DFT results

[r2SCAN+rVV10] AuNb₂Pd₃Te₁₂ [#6]: computed E_gap = 0.00 eV